{"compound": "InGaNAs", "space_group": "P3m1", "system": "Sn substituting for As (4-fold site), 1 in 8", "method": "PBEsol", "a-axis lattice constant [angstrom]": 3.722, "c-axis lattice parameter [angstrom]": 12.69, "average nearest-neighbor distance at the 4-coordinate dopant site [angstrom]": 2.696, "ΔV_atom/V_atom [%]": 0.621}
{"compound": "BiSbSeTe2", "space_group": "C2/m", "method": "PBE+D3", "formation energy from the elements [eV atom⁻¹]": -0.24}
{"compound": "rutile germania", "space_group": "P4_2/mnm", "system": "(101) face, 4.8-Å-thick slab", "method": "TPSS", "remark": "doubtful: it includes the strain energy of another functional's geometry", "specific surface energy [J/m2]": 1.34}
{"compound": "LiNbO3-type magnesium metasilicate", "system": "neutral Si antisite on the Mg site, 40-atom supercell, referenced to the pure elements", "method": "PET-OMat-S (machine-learned potential)", "formation enthalpy [eV]": 5.50}
{"compound": "rock-salt cesium chloride", "space_group": "Fm-3m", "system": "Cs-site K, 1/16 substitution", "method": "r2SCAN", "substitution energy E_sub [eV]": 0.18}
{"compound": "Ga3PAsSb", "space_group": "P3m1", "system": "(11-20) face, 4.1-Å-thick slab", "method": "BLYP", "electron affinity χ [eV]": 3.26}
{"compound": "CsRbAu2Se2", "space_group": "Amm2", "system": "(010) surface, 10.8 Å film", "method": "PBE", "ionisation energy [eV]": 4.03}
{"compound": "In5GaSe6", "space_group": "Cm", "method": "LDA", "remark": "doubtful: it includes the strain energy of another functional's geometry", "formation energy from the elements [eV atom⁻¹]": -0.52}
{"compound": "NaMnH4 (sodium manganese hydride)", "space_group": "Cmmm", "system": "(010) face, 6.8-Å-thick slab", "method": "PBEsol", "slab thickness d between the centres of the outermost atoms [angstrom]": 5.839, "shortest interatomic distance d_min [angstrom]": 1.635}
{"compound": "MoTe2", "space_group": "P21/m", "system": "sheet, 3 layers", "method": "PBE+D3(BJ)", "density of states within about 0.2 eV of the Fermi energy [states/eV per atom]": 0.331}
{"compound": "cubic scandium nitride", "system": "(110) face, 7.9-Å-thick slab", "method": "revPBE", "density of states within about 0.2 eV of the Fermi energy [states/eV per atom]": 0.116}
{"compound": "MgZn2S2Se", "space_group": "P3m1", "system": "I substituting for Se, under +1.5% of biaxial strain in the (0001) plane (on the ordered crystal's own axes), 1 in 4", "method": "PET-OMat-S+D3(BJ) (machine-learned potential)", "substitution energy E_sub [eV]": 1.09}
{"compound": "silver copper sulfide", "space_group": "Cmcm", "system": "Cu-site Cd, 1/8 substitution", "method": "LDA", "remark": "doubtful: it includes the strain energy of another functional's geometry", "substitution energy E_sub [eV]": 1.03}
{"compound": "PbSi5Ge3C3", "space_group": "Cm", "method": "PET-MAD-S 1.6 (machine-learned potential)", "bulk elastic modulus [GPa]": 103}
{"compound": "VMoH (vanadium molybdenum hydride)", "space_group": "Cm", "method": "AM05", "bulk elastic modulus [GPa]": 239}
{"compound": "Ta-Ag-Cu compound Ta2AgCu3", "space_group": "P3m1", "system": "neutral Cu antisite on the Ag site, 24-atom supercell", "method": "r2SCAN", "density of states within about 0.4 eV of the Fermi energy [states/eV per atom]": 0.542}